Computed values

| formula | space group | case | theory | remark | result | measured |
|---|---|---|---|---|---|---|
| Al$_{4}$Se$_{3}$S | P3m1 | - | PBE+D3(BJ) | - | formation energy -0.71 eV atom⁻¹ | - |
| indium phosphide | - | (001)-plane biaxial strain: +1.2% | RPBE | - | hole conductivity effective mass (directional harmonic mean) 0.128 m_e | unstrained InP (F-43m): hole mass 0.64 m_e |
| MoWTe$_{4}$ | P$\bar{6}$m2 | +3% equibiaxial strain in (0001), other strain components zero | rev-vdW-DF2 | - | calculated VBM–CBM gap 0.47 eV | - |
| SeS2 | C2 | at 1 GPa | GW (G0W0 from PBE) | - | calculated E$_{g}$^dir 2.104 eV | - |
| SnTiS$_{4}$ | - | isolated sheet, biaxially strained in plane by +2% | GGA-PBE | - | strain energy 6.453 meV atom⁻¹; mean in-plane 2D stress (positive = tensile) 1.537 N/m | - |
| Cs$_{3}$HI$_{2}$ | P4/mmm | - | PET-OMat-S+D3(BJ) (machine-learned potential) | without LO-TO splitting | highest phonon wavenumber at q = 0 (without LO–TO splitting) 494 1/cm | - |
| Zr$_{2}$LuKO$_{6}$ | Pmm2 | - | r²SCAN | - | electron effective mass m* 0.51 m_e | - |
| Zr$_{3}$Hf$_{3}$SiC$_{2}$N$_{3}$ | Cm | (001)-plane biaxial strain: +0.8% | GGA-PBEsol | - | unit cell dimension a 5.836 Å; unit-cell edge length b 10.09 Å; unit cell dimension c 5.725 Å; density ρ 9.469 g/cm³; avg. NN distance r$_{NN}$ 2.250 Å; shortest C nearest-neighbour distance 2.299 Å | - |
| BaSnZr2O6 | P4/mmm | on the lattice of SrSnZr2O6 | GGA-PBEsol | - | avg. NN distance r$_{NN}$ 2.231 Å; average distance from the Ba site to its 12 nearest neighbors 2.931 Å | - |
| Al2PAs | P-4m2 | - | PBE+D4 | - | average volume per atom 21.5 Å³/atom | - |
| TiCaB$_{4}$C$_{4}$ | P4/m | (001)-plane biaxial strain: -3% | PET-OMat-S (machine-learned potential) | - | strain energy 41.64 meV atom⁻¹; mean biaxial stress (tension positive) -24.96 GPa | - |
| Zn$_{2}$HgSeTe$_{2}$ | P3m1 | - | rSCAN | doubtful: it includes the strain energy of another functional's geometry | formation energy -0.48 eV atom⁻¹ | - |